monoclinic NbMoVS6 (Cm, No. 8), +2% (001) biaxial strain, out-of-plane dimension fixed by rVV10 → calculated electronic band gap 0.00 eV
hexagonal SnAg5 (P-62m, No. 189), -2% isotropic strain within the (0001) plane by PBEsol → lowest zone-center optical phonon frequency (negative if imaginary) 61.59 1/cm